With LAK with a full core hole on r2SCAN geometries, we obtain for the O atom (of those within 4 Å) whose 1s level changes most at an O vacancy (charge 0) in amorphous InGaZnO4 (cooled at 3 K/ps) (remark: such values missed their lab check; a learned potential made the glass; some sites include a lasting rearrangement of the glass) a shift of the centroid of the O K-edge absorption (relative to the same atom without the defect, mean over 16 sites) of -0.07 eV, a shift of the centroid of the O K-edge absorption (relative to the same atom without the defect, lowest of 16 sites) of -0.41 eV, a shift of the centroid of the O K-edge absorption (relative to the same atom without the defect, highest of 16 sites) of 0.37 eV, a scatter (1σ) of the shift of the centroid of the O K-edge absorption (over 16 sites) of 0.25 eV, a shift of the centroid of the O K-edge absorption (relative to the same atom without the defect, mean over the 3 sites where it's bonded to 2 Ga and 2 Zn) of -0.27 eV and a shift of the centroid of the O K-edge absorption (relative to the same atom without the defect, mean over the 5 sites where it's bonded to 1 In, 1 Ga and 1 Zn) of -0.07 eV.